crystal; system; method; difference in zero-point energy between the transition state and the adsorbed state (TS minus adsorbed) [eV]; ZPE correction to the transition-state energy (vs. separated reactants) [eV]; ZPE correction to the coadsorption energy of the two reactant molecules before reaction [eV]; reaction ZPE change, ΔZPE_rxn (separated products minus separated reactants) [eV]
Si(111) with one H on each top Si atom; etch step (*Si)SiH2(OH) + HF(g) + H2O(g) → *SiH + H2O(g) + SiH2F(OH)(g) (HF breaking the last Si-Si back bond, with H2O as the proton's relay), surface area of 1.15 nm² per cell; r²SCAN+rVV10; 0.00; 0.18; 0.19; 0.02